First-principles data

rhombohedral AcN (space group R3m) was studied in Meep, on r2SCAN with the gap of HSE06, where its wire-grid extinction ratio at 193 nm equals 36.8 dB and its wire-grid transmittance at 193 nm equals 23 %. Within Meep, on r2SCAN with the gap of HSE06, CaAgI3 (space group R-3) is found to have a wire-grid extinction ratio at 193 nm of 41.5 dB and a wire-grid transmittance at 193 nm of 29 %. Within Meep, on r2SCAN+rVV10 with the gap of HSE06, monoclinic ScSb3O6 (space group P21) is found to have a wire-grid extinction ratio at 193 nm of 37.8 dB and a wire-grid transmittance at 193 nm of 26 %. Li4Cu2Te3 (space group P-3m1) was studied in Meep, on r2SCAN+D4 with the gap of HSE06, where its wire-grid extinction ratio at 193 nm equals 29.7 dB and its wire-grid transmittance at 193 nm equals 28 %. cubic YIrH6 (space group F-43m) was studied in Meep, on r2SCAN with the gap of HSE06, where its wire-grid extinction ratio at 193 nm equals 11.7 dB and its wire-grid transmittance at 193 nm equals 2 %. orthorhombic Ni2FeS3 (space group Pnma) (gap: HSE06, wavelength: 193, period: 100, width: 30, height: 150) was studied in Meep, on r2SCAN, where its wire-grid extinction ratio at 193 nm equals 33.6 dB and its wire-grid transmittance at 193 nm equals 26 %. Within Meep, on r2SCAN with the gap of HSE06, orthorhombic YInRh2O6 (space group Pmc21) (gap: HSE06, wavelength: 193, period: 100, width: 30, height: 150) is found to have a wire-grid extinction ratio at 193 nm of 39.2 dB and a wire-grid transmittance at 193 nm of 26 %. rhombohedral YAg3S2Cl2 (space group R-3m) was studied in Meep, on r2SCAN with the gap of HSE06, where its wire-grid extinction ratio at 193 nm equals 35.1 dB and its wire-grid transmittance at 193 nm equals 25 %. Within Meep, on r2SCAN+rVV10 with the gap of HSE06, tetragonal Mg2Zn2Te3I2 (space group I-4m2) is found to have a wire-grid extinction ratio at 193 nm of 27.0 dB and a wire-grid transmittance at 193 nm of 28 %. Within Meep, on r2SCAN with the gap of HSE06, tetragonal SrMg2Ga2N4 (space group P4/m) (gap: HSE06, wavelength: 193, period: 100, width: 30, height: 150) is found to have a wire-grid extinction ratio at 193 nm of 40.5 dB and a wire-grid transmittance at 193 nm of 27 %. Within Meep, on r2SCAN, monoclinic Mg5Al7O16 (space group P2/m) is found to have a wire-grid extinction ratio at 193 nm of 1.9 dB and a wire-grid transmittance at 193 nm of 85 %. monoclinic SrBi2O4 (space group C2/m) (gap: HSE06, wavelength: 193, period: 100, width: 30, height: 150) was studied in Meep, on r2SCAN with the gap of HSE06, where its wire-grid extinction ratio at 193 nm equals 35.0 dB and its wire-grid transmittance at 193 nm equals 30 %. Within Meep, on r2SCAN, tetragonal CaRe4B4 (space group P42/n) (gap: HSE06, wavelength: 193, period: 100, width: 30, height: 150) is found to have a wire-grid extinction ratio at 193 nm of 24.1 dB and a wire-grid transmittance at 193 nm of 30 %. Within Meep, on PBEsol with the gap of HSE06, rhombohedral YBiCl6 (space group R3) (gap: HSE06, wavelength: 193, period: 100, width: 30, height: 150) is found to have a wire-grid extinction ratio at 193 nm of 56.4 dB and a wire-grid transmittance at 193 nm of 28 %. Within Meep, on PBEsol, hexagonal BiInS2 (space group P63/mcm) (gap: HSE06, wavelength: 193, period: 100, width: 30, height: 150) is found to have a wire-grid extinction ratio at 193 nm of 20.4 dB and a wire-grid transmittance at 193 nm of 28 %. ZnSb2O4 (space group P21/c) was studied in Meep, on r2SCAN+rVV10 with the gap of HSE06, where its wire-grid extinction ratio at 193 nm equals 40.9 dB and its wire-grid transmittance at 193 nm equals 28 %. Within Meep, on r2SCAN+rVV10 with the gap of G0W0 from r2SCAN, rhombohedral SbOCl (space group R-3) (gap: G0W0, wavelength: 193, period: 100, width: 30, height: 150) is found to have a wire-grid extinction ratio at 193 nm of 32.7 dB and a wire-grid transmittance at 193 nm of 20 %. tetragonal Sr16Al8Ta3Nb5O48 (space group P4/mmm) was studied in Meep, on r2SCAN with the gap of HSE06, where its wire-grid extinction ratio at 193 nm equals 43.6 dB. rhombohedral MgHfS3 (space group R-3) was studied in Meep, on r2SCAN with the gap of HSE06, where its wire-grid extinction ratio at 193 nm equals 38.5 dB and its wire-grid transmittance at 193 nm equals 20 %. tetragonal ZnIn2SnN4 (space group I-4) was studied in Meep, on r2SCAN+rVV10 with the gap of HSE06, where its wire-grid extinction ratio at 193 nm equals 35.4 dB and its wire-grid transmittance at 193 nm equals 25 %. Within Meep, on r2SCAN+U with the gap of HSE06, CrTi2V2O8 (space group P1) is found to have a wire-grid extinction ratio at 193 nm of 37.3 dB and a wire-grid transmittance at 193 nm of 26 %. InN (space group Pnma) was studied in Meep, on r2SCAN, where its wire-grid extinction ratio at 193 nm equals 30.0 dB and its wire-grid transmittance at 193 nm equals 29 %. Li2VTe2 (space group R-3m) was studied in Meep, on r2SCAN with the gap of HSE06, where its wire-grid extinction ratio at 193 nm equals 28.2 dB and its wire-grid transmittance at 193 nm equals 28 %. Within Meep, on r2SCAN with the gap of HSE06, trigonal Sr4Mg3Zn5N8 (space group P3m1) (gap: HSE06, wavelength: 193, period: 100, width: 30, height: 150) is found to have a wire-grid extinction ratio at 193 nm of 40.1 dB and a wire-grid transmittance at 193 nm of 29 %. Within Meep, on r2SCAN with the gap of HSE06, monoclinic Rb3Y2ScSe6 (space group C2/m) is found to have a wire-grid extinction ratio at 193 nm of 39.8 dB and a wire-grid transmittance at 193 nm of 27 %. Within Meep, on r2SCAN with the gap of G0W0 from r2SCAN, triclinic CaBi2O4 (space group P-1) (gap: G0W0, wavelength: 193, period: 100, width: 30, height: 150) is found to have a wire-grid extinction ratio at 193 nm of 40.2 dB and a wire-grid transmittance at 193 nm of 26 %. tetragonal Fe2GeS4 (space group P-42m) (gap: HSE06, wavelength: 193, period: 100, width: 30, height: 150) was studied in an index that was given by hand (remark: with an index that was given by hand), where its wire-grid extinction ratio at 193 nm equals 56.4 dB, its wire-grid transmittance at 193 nm equals 28 %, its film's refractive index n at 193 nm equals 2.21 and its film's extinction coefficient k at 193 nm equals 1.19. Y3InRh4O12 (space group Pm) (gap: own, wavelength: 193, period: 100, width: 30, height: 150) was studied in Meep, on r2SCAN with the gap of VASP's r2SCAN, where its wire-grid extinction ratio at 193 nm equals 31.7 dB and its wire-grid transmittance at 193 nm equals 28 %. monoclinic GaHfNbO6 (space group P21/c) was studied in Meep, on r2SCAN with the gap of HSE06, where its wire-grid extinction ratio at 193 nm equals 37.7 dB and its wire-grid transmittance at 193 nm equals 18 %. Within Meep, on r2SCAN with the gap of HSE06, cubic Y2Pd2O7 (space group Fd-3m) is found to have a wire-grid extinction ratio at 193 nm of 13.8 dB and a wire-grid transmittance at 193 nm of 25 %. Within Meep, on r2SCAN, ReRu2Al3Ge2 (space group P4/mmm) (gap: HSE06, wavelength: 193, period: 100, width: 30, height: 150) is found to have a wire-grid extinction ratio at 193 nm of 26.8 dB and a wire-grid transmittance at 193 nm of 35 %. Within Meep, on r2SCAN, orthorhombic CoFe2N3 (space group Imm2) is found to have a wire-grid extinction ratio at 193 nm of 12.8 dB and a wire-grid transmittance at 193 nm of 24 %.